* perovskite CaTiO3 with 1 Sc and 1 Ta both substituting for Ti per 8 formula units, most favorable arrangement found, cell and ions relaxed, space group P1, referred to pseudo-cubic axes a ≤ b ≤ c: DFT-LDA (remark: the same calculation in r2SCAN+rVV10 missed its lab check; functionals disagree on how polar it is; the cell is polar, so this may be a frozen ferroelectric's response) fraction of the c-axis ionic permittivity due to the soft mode 0.13